Computed values

1. TiNbSi (#127): r2SCAN E_form -0.70 eV per atom
2. GaTeBr (#62): r2SCAN+D4 E_form -0.67 eV per atom